compound  system  theory  remark  result
Ge vacancy near the Al2O3/Ge(001) interface  4-fold Ge-coordinated site in Ge, 4.7 Å away from interface 1, where the upper Ge(001) face meets Al2O3  HISS  one site in one model; a metastable level in HSE06; not converged with the cell's size; the same calculation in HSE06 missed its lab check  transition level above valence band of Ge (0/-1) 0.23 eV; transition level above valence band of Ge (-1/-2) 0.02 eV
interstitial H atom near the interface of a SiO2 layer on Ge(001)  distance to interface 2 = 1.0 Å, in a-SiO2, CN(O) = 1 at q = +1, CN(Ge) = 1 at q = -1  DFT-r2SCAN  one site in one model; one charge is only metastable; the H stays a proton, with its electrons on the stack's own atoms; the same calculation in HSE06 missed its lab check  transition level above valence band of Ge (+1/0) 0.56 eV
interstitial H atom near the interface of a GeO2 layer on Ge(001)  host a-GeO2, depth from interface 2: 0.3 Å, bonded neighbors: 1 O at q = +1, 1 O at q = -1  DFT-HSE06  one site in one model; a metastable level; includes a wider rearrangement of the stack; the H stays a proton, with its electrons on the stack's own atoms; this method missed its lab check  transition level above valence band of Ge (0/-1) 0.45 eV; transition level below conduction band of Ge (0/-1) 0.21 eV; transition level above valence band of amorphous GeO2 (0/-1) 3.63 eV; transition level below conduction band of amorphous GeO2 (0/-1) 1.55 eV
interstitial O atom near the interface of a HfO2 layer on Ge(001)  5.9 Å into the amorphous HfO2 from interface 1, the upper (001) face of Ge against HfO2, bonded to 3 Hf + 1 O at charge 0, bonded to 3 Hf at charge -2  DFT-HSE06  one site in one model; one charge is only metastable; includes a wider rearrangement of the stack; the defect moves or rebonds away from this site; its depth differs with its charge; this method missed its lab check  transition level above valence band of Ge (0/-2) -0.08 eV; transition level below conduction band of Ge (0/-2) 0.75 eV; transition level above valence band of amorphous HfO2 (0/-2) 1.85 eV; transition level below conduction band of amorphous HfO2 (0/-2) 3.71 eV; transition level above valence band of Ge (-1/-2) -0.90 eV; transition level below conduction band of Ge (-1/-2) 1.57 eV